{"formula": "SiMe3(OMe) adsorbed on a free monolayer of MoS2", "case": "undissociated, 0.72 molecules/nm²", "xc": "r²SCAN+rVV10", "shortest nonbonded distance from adsorbate H to surface S [Å]": 2.89}